DFT results

According to DFT (LDA), Ag6BiSbS4Se4 (space group P1) (remark: doubtful: it includes the strain energy of another functional's geometry) has an enthalpy of mixing ΔH_mix from the C2 end members Ag3SbS2Se2 and Ag3BiS2Se2 of 7.924 meV/atom.